Calculated properties

crystal & space group & functional & remark & excess enthalpy over a mechanical mixture of P63/mmc Ni$_3$Pt and P63/mmc Ni$_3$Co [meV atom⁻¹] \\
\hline
Ni$_6$CoPt & P$\bar{6}$m2 & r2SCAN+rVV10 & doubtful: it includes the strain energy of another functional's geometry & 26.5 \\